Simulation summary

## orthorhombic WAlGe in No. 22
r2SCAN results
absorption of a small sphere in water (400 to 700 nm): 9.3 μm²/μm³
absorption of a small sphere in water (700 to 1350 nm): 2.4 μm²/μm³

## rhombohedral Ti2Zn2C in No. 166
r2SCAN results
absorption of a small sphere in water (400 to 700 nm): 14 μm²/μm³
absorption of a small sphere in water (700 to 1350 nm): 2.9 μm²/μm³

## TiCoPtGa in F-43m
r2SCAN results
absorption of a small sphere in water (400 to 700 nm): 7.4 μm²/μm³
absorption of a small sphere in water (700 to 1350 nm): 2.6 μm²/μm³

## monoclinic SrCa3Ir in No. 12
r2SCAN results
absorption of a small sphere in water (400 to 700 nm): 38 μm²/μm³
absorption of a small sphere in water (700 to 1350 nm): 7.5 μm²/μm³

## tetragonal LaMgSi in No. 139
r2SCAN results
absorption of a small sphere in water (400 to 700 nm): 13 μm²/μm³
absorption of a small sphere in water (700 to 1350 nm): 5.9 μm²/μm³

## tetragonal Pt5AlGe in No. 123
r2SCAN results
absorption of a small sphere in water (400 to 700 nm): 10 μm²/μm³
absorption of a small sphere in water (700 to 1350 nm): 2.9 μm²/μm³

## Ca4Ir in I41/amd
r2SCAN results
absorption of a small sphere in water (400 to 700 nm): 39 μm²/μm³
absorption of a small sphere in water (700 to 1350 nm): 7.2 μm²/μm³

## tetragonal La2RhPd3Al4 in No. 115
r2SCAN results
absorption of a small sphere in water (400 to 700 nm): 26 μm²/μm³
absorption of a small sphere in water (700 to 1350 nm): 5.5 μm²/μm³

## monoclinic Ca3YZr2N6 in No. 12
r2SCAN results
absorption of a small sphere in water (400 to 700 nm): 12 μm²/μm³
absorption of a small sphere in water (700 to 1350 nm): 11 μm²/μm³

## Hf5CuPb3 in P63/mcm
r2SCAN results
absorption of a small sphere in water (400 to 700 nm): 12 μm²/μm³
absorption of a small sphere in water (700 to 1350 nm): 5.9 μm²/μm³

## orthorhombic TlAuBr3 in No. 36
r2SCAN+rVV10 results
absorption of a small sphere in water (400 to 700 nm): 12 μm²/μm³
absorption of a small sphere in water (700 to 1350 nm): 12 μm²/μm³

## orthorhombic Rh5Ga2Si in No. 55
r2SCAN results
absorption of a small sphere in water (400 to 700 nm): 13 μm²/μm³
absorption of a small sphere in water (700 to 1350 nm): 3.8 μm²/μm³

## tetragonal ordered Ta0.5Nb0.5W in No. 123
r2SCAN results
absorption of a small sphere in water (400 to 700 nm): 13 μm²/μm³
absorption of a small sphere in water (700 to 1350 nm): 4.3 μm²/μm³

## tetragonal YWMnSi2 in No. 119
r2SCAN results
absorption of a small sphere in water (400 to 700 nm): 13 μm²/μm³
absorption of a small sphere in water (700 to 1350 nm): 4.9 μm²/μm³

## SrAu4Ga2Sn in R-3m
r2SCAN results
absorption of a small sphere in water (400 to 700 nm): 10 μm²/μm³
absorption of a small sphere in water (700 to 1350 nm): 2.5 μm²/μm³

## tetragonal Zr4Pt in No. 87
r2SCAN results
absorption of a small sphere in water (400 to 700 nm): 15 μm²/μm³
absorption of a small sphere in water (700 to 1350 nm): 4.0 μm²/μm³